Within DFT-PBEsol, Ir2WNb in Pmmm, no. 47 is found to have a D(E) averaged from about 0.2 eV below to about 0.2 eV above EF of 0.685 states/eV per atom, an average Fermi velocity of 5.905 10⁵ m/s, a shear modulus (VRH average) of 158.9 GPa, a VRH Young's modulus of 409.1 GPa, a direction-averaged Drude plasma frequency of 7.702 eV and a direction-averaged resistivity scaling figure of merit (ρ0λ) of 6.251 10⁻¹⁶ Ω m².

ZnAg2Ba in R-3m, no. 166 was studied in DFT-r2SCAN, where its V/N equals 26 Å3/atom.

CoTiSi in P6_3mc, no. 186 was studied in DFT-PBEsol, where its bulk elastic modulus equals 183 GPa.

Within DFT-HSE06, ThAg2K2S4 in C2/m, no. 12 (+1.6% axial strain along [100] at fixed cross-section) is found to have a calculated lowest direct bandgap of 2.430 eV, a strain energy of 1.543 meV/atom and a uniaxial tensile stress (negative in compression) of 1.196 GPa.